Computed values

Compound	Symmetry	Functional	Remark	Energy of mixing from Cs2UBr6 and K2UBr6 in the Fm-3m structure [meV/atom]
cubic UKCsBr6	F-43m	PBEsol	doubtful: the cell and its end members may not have kept one structure	1.485